Calculated properties

Task: estimate the r2SCAN meta-GGA result for ScTiTaO6 [Pc, no. 7].
Answer: ρ_calc 6.10 g/cm^3, formation energy ΔEcp relative to the most competing phases 9 meV per atom and cohesive energy 7.17 eV per atom

Task: estimate the r2SCAN meta-GGA result for Li2Pd [I4/mmm, no. 139].
Answer: ρ_calc 4.74 g/cm^3, formation energy ΔEcp relative to the most competing phases 25 meV per atom, cohesive energy 2.74 eV per atom and DOS at the Fermi level 0.25 per eV per atom

Q: What does r2SCAN+rVV10 give for antimony trifluoride [C2/m, no. 12]?
A: The ρ_calc is 4.58 g/cm^3 and the cohesive energy is 3.81 eV per atom.
As measured, SbF3 (Ama2) has a density of 4.385 g/cm³ (single crystal, directly measured density) and a cohesive energy of 352 kcal/mol, or 3.82 eV per atom (298 K).

Q: What does r2SCAN+rVV10 give for CsPd2Bi2 [C2/m]?
A: The ρ_calc is 8.29 g/cm^3, the formation energy ΔEcp relative to the most competing phases is 19 meV per atom, the cohesive energy is 3.33 eV per atom and the DOS at the Fermi level is 0.33 per eV per atom.

Q: What does optB86b-vdW give for AgAuCl4 [I-4]?
A: The ρ_calc is 4.59 g/cm^3 and the formation energy ΔEcp relative to the most competing phases is 38 meV per atom.

Task: estimate the r2SCAN meta-GGA result for Ti6MoGe [R-3m, no. 166].
Answer: ρ_calc 5.78 g/cm^3, formation energy ΔEcp relative to the most competing phases 145 meV per atom, cohesive energy 4.84 eV per atom and DOS at the Fermi level 0.80 per eV per atom

Task: estimate the r2SCAN+rVV10 result for Hg2Sn3S8 [R-3m, no. 166].
Answer: ρ_calc 5.56 g/cm^3, formation energy ΔEcp relative to the most competing phases 49 meV per atom and cohesive energy 3.19 eV per atom

Q: What does r2SCAN meta-GGA give for MgIr2Al [Fm-3m, no. 225]?
A: The ρ_calc is 13.02 g/cm^3, the formation energy ΔEcp relative to the most competing phases is -2 meV per atom, the cohesive energy is 5.65 eV per atom and the DOS at the Fermi level is 0.23 per eV per atom.